## loss of one H atom from adsorbed CH2CHCHCH2 to the Ru(0001) surface, leaving CH2CHCHCH* and H*
harmonic transition-state theory on rev-vdW-DF2 results
remark: this method missed its lab check on barriers
log10 of the forward rate constant in s⁻¹ (200 °C): 10.3
log10 of the forward rate constant in s⁻¹ (300 °C): 10.8
log10 of the forward rate constant in s⁻¹ (400 °C): 11.1
log10 of the backward rate constant in s⁻¹ (300 °C, per site at unit coverages): 7.3
log10 of the reaction probability per collision from the gas (300 °C): 0.0

## scission of a ring bond in cyclo[CCCHCHCHCH]*, yielding CHCHCHCHCC*, on Mo(111)
harmonic transition-state theory on rev-vdW-DF2 results
remark: this method missed its lab check on barriers
log10 of the forward rate constant in s⁻¹ (200 °C): 6.5
log10 of the forward rate constant in s⁻¹ (300 °C): 7.6
log10 of the forward rate constant in s⁻¹ (400 °C): 8.4
log10 of the backward rate constant in s⁻¹ (300 °C): 5.2

## loss of one O atom from adsorbed PFO to the Rh(211) surface, leaving PF* and O*
harmonic transition-state theory on RPBE//rev-vdW-DF2 results
remark: the barrier may be too low, as DFT didn't follow the whole path
log10 of the forward rate constant in s⁻¹ (200 °C): 3.6
log10 of the forward rate constant in s⁻¹ (300 °C): 5.1
log10 of the forward rate constant in s⁻¹ (400 °C): 6.2
log10 of the backward rate constant in s⁻¹ (300 °C, per site at unit coverages): 0.8

## IrF2* + H* -> IrF* + HF* on Ir (211)
harmonic transition-state theory on RPBE//rev-vdW-DF2 results
log10 of the forward rate constant in s⁻¹ (200 °C, per site at unit coverages): 6.8
log10 of the forward rate constant in s⁻¹ (300 °C, per site at unit coverages): 7.9
log10 of the forward rate constant in s⁻¹ (400 °C, per site at unit coverages): 8.7
log10 of the backward rate constant in s⁻¹ (300 °C, per site at unit coverages): 5.4